ZnAg₂La₅ (I4/mcm) / r2SCAN+SOC / density of electronic states g(E) within roughly 0.4 eV on either side of the Fermi level 1.085 states/eV per atom
Hf4NbC2N3 (Cm) / DFT-HSE06 / density of electronic states g(E) within roughly 0.4 eV on either side of the Fermi level 0.224 states/eV per atom